## Ni3Al2Bi (space group P-6m2)
SevenNet-0 (machine-learned potential) results
formation energy: -0.25 eV/atom

## tetragonal ZrAgIn₂ (space group P4/mmm, tetragonal)
HSE06 results
remark: doubtful: it includes the strain energy of another functional's geometry
formation energy: -0.31 eV/atom

## hexagonal LaCuSb (space group P6₃/mmc, hexagonal)
r²SCAN+rVV10 results
formation energy: -0.91 eV/atom

## tetragonal VTaNbC₃ (space group P4mm, tetragonal)
SOGGA results
formation energy: -0.56 eV/atom

## rhombohedral Mg₃AlGaO₆ (space group R3m, rhombohedral)
MACE-MPA-0 (machine-learned potential) results
formation energy: -2.59 eV/atom

## monoclinic Sr₃P₂ (space group C2/m, monoclinic)
optPBE-vdW results
formation energy: -1.17 eV/atom
lab value: Sr3P2 (phase not stated): formation enthalpy -152 kcal/mol (298 K)

## tetragonal MgNiO₂ (space group P4/mmm, tetragonal)
HSE06 results
formation energy: -2.13 eV/atom

## TiPt6Si4 (space group P-6m2)
r2SCAN results
formation energy: -0.72 eV/atom